DFT (r2SCAN) run on CeRh2Au(331) slab (space group Fm-3m, cubic) finished: E_surf = 0.9 J/m²
DFT (r2SCAN) run on Ho2InSe(010) slab (space group Cmcm, orthorhombic) finished: E_surf = 0.7 J/m²
r²SCAN+rVV10 run on SrAuGa (space group Imm2), (011) surface finished: E_surf = 0.8 J/m²
DFT (r2SCAN) run on LaPd3Pt2 (space group Cmmm), (001) surface finished: E_surf = 1.6 J/m²
DFT (r2SCAN) run on NdRh2P2(100) slab (space group P4/nmm, tetragonal) finished: E_surf = 1.1 J/m²
DFT (r2SCAN) run on LaCu4Ag(110) slab (space group Cmmm, orthorhombic) finished: E_surf = 1.2 J/m²
r²SCAN+rVV10 run on Zn5Te4Se(10-10) slab (space group P3m1, trigonal) finished: E_surf = 0.4 J/m²
r²SCAN+D4 run on Ag4Ta7(AsF6)F42(001) slab (space group P1, triclinic) finished: E_surf = 0.1 J/m²
DFT (r2SCAN) run on Sr2Pd12Ga7(10-11) slab (space group P-6, hexagonal) finished: E_surf = 1.3 J/m²
DFT (r2SCAN) run on ZrNi2Al5(001) slab (space group I4/mmm, tetragonal), spin polarization neglected finished: E_surf = 2.0 J/m²
DFT (r2SCAN) run on Zn2GeS4 (space group I-42m), (101) surface finished: E_surf = 0.4 J/m²
r²SCAN+rVV10 run on BaCuTe2(113) slab (space group P4/nmm, tetragonal) finished: E_surf = 0.5 J/m²
r²SCAN+rVV10 run on CaMgAg(201) slab (space group Pnma, orthorhombic) finished: E_surf = 0.9 J/m²
DFT (r2SCAN) run on TiNb3Sn2C2(10-10) slab (space group P3m1, trigonal) finished: E_surf = 1.7 J/m²
r²SCAN+rVV10 run on La5Ge3N(10-12) slab (space group P63/mcm, hexagonal) finished: E_surf = 1.0 J/m²
DFT (PBEsol) run on SrAg9Zn2(100) slab (space group I41/amd, tetragonal) finished: E_surf = 1.0 J/m²